Simulation summary

Crystal; Space group; System; Theory; Result; experimental value
Cu2HgGeTeSe3; Cm; -; HSE06; "calculated E_g^dir 0.46 eV; calculated SOC-corrected band gap 0.34 eV"; -
AlAsO4 (aluminum orthoarsenate); R-3; -; r2SCAN+rVV10; enthalpy of formation -2.06 eV/atom; AlAsO4 (P3121): formation enthalpy -1431.1 kJ/mol (298.15 K)
Zr2ON2; Pnma; (110) surface; PBEsol; VBM depth below vacuum 5.48 eV; -
LaOs4B4; P42/n; (310) surface; r²SCAN; γ_surf 2.38 J m⁻²; -
Nb3Ge2N2; P-6m2; -; r²SCAN; enthalpy of formation -0.68 eV/atom; -
Ba3PtZrSe2S4; Cc; -; r²SCAN; average volume per atom 27.6 Å^3/atom; -
Nb4C2SeCl2; R3m; -; optB86b-vdW; enthalpy of formation -0.97 eV/atom; -
Pd7Te3; C2/m; (11-2) face; r²SCAN; γ_surf 0.35 J m⁻²; -